First-principles data

Compound, Space group, Functional, Result
MgInAlS₄, "Imma, orthorhombic", r²SCAN, volume 20 Å³/atom
SrCaCoN₂, "C2/m, monoclinic", r²SCAN, theoretical band gap 0.6 eV
AlB3O6, P63/m, GW (G0W0@r²SCAN), theoretical band gap 9.9 eV
MgZn₄O₅, "P2₁, monoclinic", r²SCAN, K0 144 GPa